Au (110)/BAs (110) junction by r2SCAN+rVV10 -> minimum distance across the interface d_min 2.17 angstrom, interface dipole Δ -0.01 eV
HoS (100)/TeO2 (100) junction by r2SCAN+rVV10 -> minimum distance across the interface d_min 2.07 angstrom, interface dipole Δ -0.85 eV